Calculated properties

adsorbed CCCHCHCC on Ir(100) by rev-vdW-DF2 => shortest C-Ir distance (adsorbate C, surface Ir) 2.02 Å, longest carbon-carbon bond length in the adsorbate 1.48 Å, d_C–H of the adsorbed species 1.10 Å